Simulation summary

crystal; symmetry; system; theory; remark; result
SrZrN2; P4/nmm; -; DFT-HSE06; -; theoretical smallest valence-to-conduction band gap at the same k-point 2.311 eV
Al5N2P2As; R3m; -3% [1-100] uniaxial strain; r²SCAN+rVV10; -; mean atomic volume 16.2 A^3/atom
LaHCl2; P63/mmc; -; optB88-vdW; -; heat of formation -2.15 eV/atom
SrSb; P63/mmc; keeping the CaSb lattice; DFT-PBEsol; -; theoretical energy band gap 0.00 eV
GeSn2S6; R-3; -; rVV10; -; heat of formation -0.42 eV/atom
sodium nitride (Na3N); Pm-3m; -; DFT-PBEsol; -; frequency of the lowest Γ-point optical mode (negative values denote imaginary frequencies) 96.72 1/cm
Zn4BeSeTe4; Imm2; (001) biaxial strain, ε_∥ = +1.5%, ε_⊥ = 0; DFT-r2SCAN; -; static relative permittivity 10.9
AlTi3Co4; Im-3m; -; PET-OMat-S (machine-learned potential); -; bulk modulus B_0 162 GPa
GaCoRuTi; F-43m; -; DFT-HSE06; -; "Hill shear modulus 137.4 GPa; E_VRH 342.9 GPa; second-order elastic constant C11 396.4 GPa; second-order elastic constant C12 142.0 GPa; second-order elastic constant C44 144.6 GPa; polycrystalline Poisson's ratio ν (Hill average) 0.248"
MoNb3C2N2; P3m1; -; optB86b-vdW; -; mean atomic volume 11.0 A^3/atom
In2Si4O11; P-1; -; rVV10; -; heat of formation -2.32 eV/atom
AlCsS2; C2/c; +0.8% [010] uniaxial strain; DFT-PBEsol; -; "strain energy E_s 0.110 meV/atom; applied uniaxial stress (σ > 0 for tension) 0.146 GPa"
HfZrV2Ge2; I4mm; -; PET-OMAD-S (machine-learned potential); without LO-TO splitting; maximum zone-center phonon frequency (no LO-TO splitting) 287 1/cm
ordered Rb0.2Cs0.2K0.6F; Cm; -; DFT-r2SCAN; -; "highest phonon frequency at q = 0 for the cell used in the calculation 253.9 1/cm; alloy formation enthalpy from the C2/m parent compounds RbK4F5 and RbCs4F5 14.38 meV/atom"
NiYB2; Amm2; +1.5% [100] uniaxial strain; DFT-PBEsol; -; frequency of the lowest Γ-point optical mode (negative values denote imaginary frequencies) 142.8 1/cm
InK5O2S; P4/mmm; -; DFT-PBEsol; without LO-TO splitting; maximum zone-center phonon frequency (no LO-TO splitting) 412 1/cm